Simulation summary

compound	space group	method	result
Mo2VS3Se3	Cm	rev-vdW-DF2	lattice constant a 15.40 Å; lattice constant b 3.244 Å; lattice constant c 7.288 Å; density 5.651 g/cm³; mean distance to the nearest neighbour 2.422 Å; β of the conventional cell 111.7 °
NiZn2Al	P63/mmc	r²SCAN	lattice constant a 4.059 Å; lattice constant c 7.623 Å; density 6.609 g/cm³; mean distance to the nearest neighbour 2.414 Å
Sn2Cd2SeTe3	I4/mmm, no. 139	r²SCAN	lattice constant a 6.110 Å; lattice constant c 12.35 Å; density 6.655 g/cm³; mean distance to the nearest neighbour 3.015 Å
Gd2MoO6	I-42m, no. 121	GGA-PBEsol	lattice constant a 4.101 Å; lattice constant c 15.53 Å; density 6.439 g/cm³; mean distance to the nearest neighbour 2.004 Å